Calculated properties

Ru5Cu2Ni (R-3m) by PBEsol → E_f 0.43 eV/atom